DFT results

KAlW2O8 (potassium aluminum tungstate) (#164) by r²SCAN → O 2p orbital occupancy per atom 4.9, O 2p-band center vs. VBM (occupied states) -2.09 eV
Sr2Au4Zn3Ga (#115) by r²SCAN → Au 5d orbital occupancy per atom 9.8, mean energy of the filled gold 5d states measured from the Fermi level -4.88 eV, Zn 3d orbital occupancy per atom 10, mean energy of the filled zinc 3d states measured from the Fermi level -7.54 eV, Ga 4s orbital occupancy per atom 1.6, mean energy of the filled gallium 4s states measured from the Fermi level -6.24 eV
W3Ni3C (Fd-3m) by r²SCAN → W 5d orbital occupancy per atom 4.9, mean energy of the filled tungsten 5d states measured from the Fermi level -3.36 eV, Ni 3d orbital occupancy per atom 8.7, mean energy of the filled nickel 3d states measured from the Fermi level -2.38 eV, C 2p orbital occupancy per atom 3.4, mean energy of the filled carbon 2p states measured from the Fermi level -5.23 eV
BaCuP2 (Cmcm) by r²SCAN → Ba 5p orbital occupancy per atom 6.0, mean energy of the filled barium 5p states measured from the Fermi level -13.24 eV, Cu 3d orbital occupancy per atom 9.7, mean energy of the filled copper 3d states measured from the Fermi level -3.25 eV, P 3p orbital occupancy per atom 4.1, mean energy of the filled phosphorus 3p states measured from the Fermi level -3.22 eV
Pd3Te2 (R32) by r²SCAN → Pd 4d orbital occupancy per atom 9.2, mean energy of the filled palladium 4d states measured from the Fermi level -3.08 eV, Te 5s orbital occupancy per atom 1.8, mean energy of the filled tellurium 5s states measured from the Fermi level -12.12 eV, Te 5p orbital occupancy per atom 4.1, mean energy of the filled tellurium 5p states measured from the Fermi level -4.04 eV
La3NbO7 (#20) by r²SCAN → O 2p orbital occupancy per atom 4.8, O 2p-band center vs. VBM (occupied states) -1.64 eV
Na2CuBr4 (#12) by r2SCAN+U+rVV10 → Cu 3d orbital occupancy per atom 9.5, Cu 3d-band center vs. VBM (occupied states) -3.22 eV, Br 4p orbital occupancy per atom 5.6, Br 4p-band center vs. VBM (occupied states) -1.60 eV
Ba2Zn2Bi3 (#63) by r2SCAN+rVV10 → Bi 6p orbital occupancy per atom 4.3, mean energy of the filled bismuth 6p states measured from the Fermi level -2.35 eV
AgBiCo2F8 (#65) by r2SCAN+U → Ag 4d orbital occupancy per atom 9.9, Ag 4d-band center vs. VBM (occupied states) -1.05 eV, Bi 6s orbital occupancy per atom 1.9, Bi 6s-band center vs. VBM (occupied states) -8.95 eV, Bi 6p orbital occupancy per atom 0.9, Bi 6p-band center vs. VBM (occupied states) -5.92 eV
Sm3Sb5O12 (#217) by r²SCAN → O 2p orbital occupancy per atom 5.0, O 2p-band center vs. VBM (occupied states) -2.75 eV
Rb2CdH4 (#62) by r²SCAN → Rb 4p orbital occupancy per atom 6.0, Rb 4p-band center vs. VBM (occupied states) -10.07 eV, Cd 4d orbital occupancy per atom 10, Cd 4d-band center vs. VBM (occupied states) -6.71 eV, H 1s orbital occupancy per atom 1.6, H 1s-band center vs. VBM (occupied states) -1.04 eV
Ba2Pd6CuGe (C2/m) by r²SCAN → Ba 5p orbital occupancy per atom 6.0, mean energy of the filled barium 5p states measured from the Fermi level -13.28 eV, Pd 4d orbital occupancy per atom 9.5, mean energy of the filled palladium 4d states measured from the Fermi level -2.62 eV, Cu 3d orbital occupancy per atom 9.8, mean energy of the filled copper 3d states measured from the Fermi level -2.34 eV